First-principles data

| compound | symmetry | theory | remark | result |
|---|---|---|---|---|
| Zn2OS | I-42d | AFQMC on cohesion (with the RPA's size correction) | - | cohesive energy from auxiliary-field quantum Monte Carlo 3.42 eV per atom; relative correlation contribution to the cohesive energy 40 % |
| CaSn2Se4F2 | C2/m | r²SCAN | - | density 4.78 g/cm³; energy above the lowest-energy combination of other phases 130 meV per atom; cohesive energy (E_coh) 3.84 eV per atom |
| Cu2RhTiO6 | P21 | r²SCAN | - | net spin moment 0.00 Bohr magnetons per atom |
| FeSi3 | P2/m | PET-MAD, harmonic, on a structure that the potential relaxed and DFT didn't | - | wavenumber of the lowest-lying q = 0 optical phonon computed with an ML potential (negative for an unstable mode) 159 cm⁻¹; ω_max(Γ) (MLIP, no LO-TO splitting) 497 cm⁻¹; lowest phonon frequency at cell-doubling wavevectors from a machine-learning potential (negative if imaginary) 92 cm⁻¹; wavenumber of the largest imaginary mode from a machine-learned force field (written as negative, 0 if absent) 0 cm⁻¹; highest phonon wavenumber calculated with a machine-learning force field 497 cm⁻¹; average phonon frequency from a machine-learning interatomic potential 294 cm⁻¹ |
| RhIrS3 | P2_1/c | r2SCAN+rVV10 | - | density 8.30 g/cm³; cohesive energy (E_coh) 5.12 eV per atom |
| SiN2O7 | P1 | r2SCAN+rVV10 | the magnetic order is undecided | net spin moment 0.00 Bohr magnetons per atom |
| CuRuO4 | P2_1/c | r2SCAN+rVV10 | - | net spin moment 0.00 Bohr magnetons per atom |
| Sc4TiN5 | I4/mmm | r²SCAN | - | density 4.52 g/cm³; energy above the lowest-energy combination of other phases 15 meV per atom; cohesive energy (E_coh) 6.60 eV per atom; Fermi-level density of states 0.15 per eV per atom |